Computed values

AsLaLi₃P (P3m1) was studied in HSE06 hybrid DFT, where its theoretical band gap Eg equals 0.84 eV.

Within B3LYP, NaO₃Sb (R3c) is found to have a theoretical band gap Eg of 3.33 eV. Experimentally, NaO3Sb (ilmenite, R-3) has a band gap of 3.6 eV.

Within DFT (PBEsol), Ge₃W₅ (P6₃/mcm) (+1.5% biaxial strain in the (0001) plane) is found to have a theoretical band gap Eg of 0.00 eV.

Within DFT (PBE), Br₂Li₄Se₂Sr (P4/mmm) (-1.5% uniaxial strain along [110]) is found to have a theoretical band gap Eg of 2.67 eV.